## interstitial H near the interface of amorphous Al2O3 on β-Ga2O3(-201), 0.0 Å into the β-Ga2O3 from interface 2, bonded to 1 O at charge +1, bonded to 1 Ga at charge -1
DFT (r2SCAN) results
remark: one site in one model; one charge is only metastable; the H stays a proton, with its electrons on the stack's own atoms; the same calculation in HSE06 missed its lab check
transition level above valence band of β-Ga2O3 (+1/0): 4.20 eV